Calculated properties

## MeOH adsorbed on bare Ag(111), coverage 0.87 per nm², intact
r2SCAN+rVV10 results
shortest bond from adsorbate O to surface Ag: 2.49 Å
largest change in C-O bond length on adsorption: 0.012 Å
largest change in C-H bond length on adsorption: -0.006 Å
largest change in O-H bond length on adsorption: 0.005 Å